{"formula": "diamond cubic Si", "case": "Co interstitial paired with a substitutional Al atom, energetically preferred configuration in each charge state", "xc": "hybrid DFT (HSE06)", "lowest principal value of the elastic dipole (positive if it expands the crystal) (charge 0) [eV]": 4.3, "middle principal value of the elastic dipole (positive if it expands the crystal) (charge 0) [eV]": 4.3, "highest principal value of the elastic dipole (positive if it expands the crystal) (charge 0) [eV]": 6.4}
{"formula": "reaction Si2* → 2 Si* on Ru/Si-terminated CsCl-type RuSi(110)", "xc": "harmonic transition-state theory on rev-vdW-DF2", "remark": "this method missed its lab check on barriers", "log10 of the forward rate constant in s⁻¹ (200 °C)": 4.9, "log10 of the forward rate constant in s⁻¹ (300 °C)": 6.3, "log10 of the forward rate constant in s⁻¹ (400 °C)": 7.3, "log10 of the backward rate constant in s⁻¹ (300 °C, per site at unit coverages)": 8.4}
{"formula": "wurtzite GaN", "sg": "P63mc", "case": "Mn on Ga's site next to a vacancy of Ga, net spin 1 μB at charge +2 and 2 μB at charge +1", "xc": "DD-r²SCAN", "remark": "the spin is unsure; may be a broken-symmetry spin state; such barriers missed their lab check, and real ones can be far lower", "Marcus capture barrier (electron capture at charge +2) [eV]": 1.77, "classical capture barrier from the configuration-coordinate curves (hole capture at charge +1) [eV]": 0.01, "Marcus capture barrier (hole capture at charge +1) [eV]": 0.01}
{"formula": "wurtzite AlN", "sg": "#186", "case": "Al vacancy defect paired with substitutional Si on the Al site, energetically preferred configuration in each charge state", "xc": "DD-r²SCAN", "remark": "not checked against measurements", "lowest principal value of the elastic dipole (positive if it expands the crystal) (charge 0) [eV]": -1.1, "middle principal value of the elastic dipole (positive if it expands the crystal) (charge 0) [eV]": 0.4, "highest principal value of the elastic dipole (positive if it expands the crystal) (charge 0) [eV]": 3.1}